Simulation summary

GFN1-xTB (tight binding) run on Ti2CN [R-3m], -3% biaxial strain in the (0001) plane, other dimensions held finished: E_strain = 32.36 meV atom⁻¹, mean biaxial stress (tension positive) = -20.05 GPa
DFT-r2SCAN run on MgCd2ZnSe4 [P1] finished: hole effective mass m_h* harmonically averaged over directions = 0.341 m_e, total energy with respect to the Amm2-ordered phase = 3.156 meV atom⁻¹
DFT-PBEsol run on β-beryllium oxide finished: calculated E_g = 7.05 eV [experimental value: BeO (P63mc): band gap = 10.6 eV]
DFT-PBEsol run on Bi2FeAlO6 [R3], +6.75% shear strain between [1-100] and [0001] finished: ⟨d_NN⟩ = 1.975 Å, shortest Fe–neighbor distance in the first coordination shell = 1.927 Å, longest Fe bond length in the first coordination shell = 2.297 Å
HSEsol run on Sc2InN3 [P-3m1], -2% biaxial strain in the (10-10) plane finished: calculated E_g = 1.75 eV
PET-OMat-S (machine-learned potential) run on K2TaNbO6 [P4/mmm], +1.5% shear strain between [110] and [001] finished: E_strain = 0.848 meV atom⁻¹, shear component of the stress tensor = 1.375 GPa
GFN1-xTB (tight binding) run on SnSi5C6 [P3m1], -3.6% biaxial strain in the (10-10) plane finished: hole effective mass m_h* harmonically averaged over directions = 1.225 m_e, E_strain = 43.15 meV atom⁻¹, mean biaxial stress (tension positive) = -17.22 GPa
PBE0@PBE run on BaPbHf2O6 [P4/mmm] finished: calculated E_g^dir = 5.602 eV
DFT-PBEsol run on Sr2CeWS6 [P4/mmm], at 2 GPa finished: near-E_F spin polarization = -0.43 %
DFT-PBE run on Al3GaAs4 [P-43m], +1.5% biaxial strain in the (111) plane finished: hole effective mass m_h* harmonically averaged over directions = 0.170 m_e, E_strain = 4.800 meV atom⁻¹, mean biaxial stress (tension positive) = 2.140 GPa
DFT-PBEsol run on KCdLuH6 [P3m1] finished: average volume per atom = 10.6 A^3/atom
DFT-r2SCAN run on HfZrVN3 [I4mm] finished: density of states within about 0.2 eV of the Fermi energy = 0.333 states/eV per atom, near-E_F spin polarization = 37.15 %